Calculated properties

With scalar-relativistic MP2, we obtain for an isolated pair of neutral Mn and Fe atoms (lowest electronic state found, spin-unrestricted) (remark: less sure, as one determinant describes the pair poorly; unlike r2SCAN's) a net number of unpaired spins (1.3 Å apart) of 1, a net number of unpaired spins (1.4 Å apart) of 1 and a net number of unpaired spins (1.5 Å apart) of 1.